Simulation summary

Crystal & Symmetry & Functional & Result & experimental value \\
\hline
AlGe$_{2}$Bi & #9 & r2SCAN+rVV10 & theoretical density 5.81 g/cm³; energy above the convex hull of competing phases 88 meV/atom; cohesive energy E$_{c}$ 3.52 eV/atom; total density of states (TDOS) at E$_{F}$ 0.01 per eV per atom & - \\
Sr$_{7}$Pd$_{5}$ & #12 & r2SCAN meta-GGA & theoretical density 4.93 g/cm³; energy above the convex hull of competing phases 81 meV/atom; cohesive energy E$_{c}$ 3.22 eV/atom; total density of states (TDOS) at E$_{F}$ 0.45 per eV per atom & - \\
La$_{4}$SnBi$_{2}$ & #122 & GGA-PBEsol & theoretical density 7.92 g/cm³; energy above the convex hull of competing phases 7 meV/atom; total density of states (TDOS) at E$_{F}$ 1.15 per eV per atom & - \\
cristobalite-type boron arsenate & - & r2SCAN+rVV10 & theoretical density 3.71 g/cm³; energy above the convex hull of competing phases -53 meV/atom; cohesive energy E$_{c}$ 5.33 eV/atom & density = 3.64 g/cm³ \\
K$_{4}$(C$_{4}$H$_{4}$O$_{6}$)$_{2}$·H$_{2}$O & #5 & r2SCAN+rVV10 & theoretical density 2.07 g/cm³; energy above the convex hull of competing phases 124 meV/atom; cohesive energy E$_{c}$ 4.75 eV/atom & - \\
BaInAlTe$_{4}$ & #125 & r2SCAN meta-GGA & theoretical density 4.90 g/cm³; energy above the convex hull of competing phases 0 meV/atom; cohesive energy E$_{c}$ 3.48 eV/atom & - \\
FeSiB & C2/m & r2SCAN meta-GGA & theoretical density 5.25 g/cm³; energy above the convex hull of competing phases 56 meV/atom; cohesive energy E$_{c}$ 5.34 eV/atom; total density of states (TDOS) at E$_{F}$ 0.09 per eV per atom & - \\
Cs$_{2}$HfCl$_{4}$F$_{2}$ & #12 & r2SCAN+rVV10 & theoretical density 4.01 g/cm³; energy above the convex hull of competing phases 36 meV/atom; cohesive energy E$_{c}$ 4.54 eV/atom & - \\